A Ga atom (with a share of the trapped electrons; neighbours O at 1.85, 1.88 and 1.89 Å; nearest metal Zn at 2.48 Å; 1.71 Å from the defect) at an O vacancy (charge 0; the missing O was bonded to 1 Ga and 2 Zn; nearest metals Zn at 1.6 Å, Ga at 1.7 Å, Zn at 1.8 Å, Zn at 2.7 Å and Zn at 3.3 Å) in amorphous InGaZnO<sub>4</sub> was studied in r2SCAN meta-GGA (remark: such values missed their lab check; a learned potential made the glass; the sign means little, as η is near 1), where its ⁷¹Ga C_Q equals -11.9 MHz and its EFG asymmetry parameter η equals 0.95.